Calculated properties

At the r2SCAN+rVV10 and r2SCAN level, orthorhombic yttrium sesquitelluride (Y2Te3) in Fddd, #70 shows a strongest IR peak position of 134 cm^-1, an absolute infrared intensity of the most intense band of 393 km/mol, a total integrated IR intensity of 1561 km/mol and a highest polar longitudinal optical phonon frequency of 202 cm^-1. According to r²SCAN, BaSi2O2N2 in Pbcn has a strongest IR peak position of 843 cm^-1, an absolute infrared intensity of the most intense band of 1496 km/mol, a total integrated IR intensity of 6590 km/mol and a highest polar longitudinal optical phonon frequency of 1087 cm^-1. According to r2SCAN and HSE06, orthorhombic Co2CrS4 in Imma, #74 has a strongest IR peak position of 383 cm^-1, an absolute infrared intensity of the most intense band of 322 km/mol, a total integrated IR intensity of 1391 km/mol and a highest polar longitudinal optical phonon frequency of 405 cm^-1. At the r²SCAN level, cubic cesium dodecahydro-closo-dodecaborate (Cs2B12H12) in Fm-3, #202 shows a strongest IR peak position of 2553 cm^-1, an absolute infrared intensity of the most intense band of 4236 km/mol, a total integrated IR intensity of 4902 km/mol and a highest polar longitudinal optical phonon frequency of 2570 cm^-1.